{"compound": "Sc2RhZn", "space_group": "P4/mmm", "method": "AM05", "N(E) within ~0.2 eV of EF [states/eV per atom]": 0.652}
{"compound": "rhombohedral Ni3C", "system": "-1% uniaxial strain parallel to [11-20]", "method": "r²SCAN", "N(E) within ~0.2 eV of EF [states/eV per atom]": 0.625, "total energy per atom referenced to zero strain [meV/atom]": 0.477, "uniaxial stress (+ tensile, − compressive) [GPa]": -1.597}